Simulation summary

Hf2Mn3Ga (R-3m) | SOGGA | density of states within about 0.4 eV of the Fermi energy: 1.104 states/eV per atom
Cr2V (I4/mmm) | DFT-LDA (remark: doubtful: it includes the strain energy of another functional's geometry) | enthalpy of formation: -0.08 eV per atom
zircon lutetium orthovanadate | r2SCAN+D3(BJ)-ATM (remark: doubtful: it includes the strain energy of another functional's geometry) | enthalpy of formation: -3.27 eV per atom
Zr2HfCN2 (I4/mmm) | DFT (r2SCAN) | density of states within about 0.4 eV of the Fermi energy: 0.245 states/eV per atom
InSb3Se6 (P21/m), (010) surface, 8.2 Å film | optB86b-vdW | conduction band minimum below the vacuum level: 4.21 eV
Ir2LaB2C (I4/mmm) | DFT (r2SCAN) | cell length a: 3.875 Å | c lattice constant: 10.49 Å | theoretical density: 11.74 g/cm3 | average distance from each atom to its closest neighbor: 1.958 Å | shortest nearest-neighbor distance: 1.516 Å
AgPd3Te (010) (P2_1/m), film thickness 4.7 Å | r2SCAN+SOC | work function Φ: 4.43 eV
Cu2Sc2Ba3O5S2 (I4/mmm), neutral O monovacancy (site 1 of 2), 28-atom supercell, referenced to the pure elements | MACE-MPA-0 (machine-learned potential) | energy of formation: 6.54 eV
Cu2SiS3 (Cmc2_1), Br atom occupying a S lattice site (next to 3 Cu and 1 Si), substitution level 1/18 | r2SCAN+D4 | calculated largest eigenvalue gap in the neighborhood of the Fermi level: 0.514 eV | calculated energy of the lowest unoccupied state relative to the highest occupied state: 0.514 eV [lab value: undoped Cu2SiS3 (phase not stated): band gap = 2.56 eV]
VCsCl6 (C2/m) | HSE03 | calculated lowest direct bandgap: 1.834 eV
ordered Hg0.5Zn0.5C2N2S2 (P1), neutral C-on-N antisite, 28-atom supercell, referenced to the pure elements | DFT (PBEsol) (remark: doubtful: it relaxed to a cell whose proportions differ from the given one's by over 8%) | energy of formation: 3.54 eV
Pd2PtBa4 (I-42d) | vdW-DF-cx | density of states within about 0.4 eV of the Fermi energy: 0.511 states/eV per atom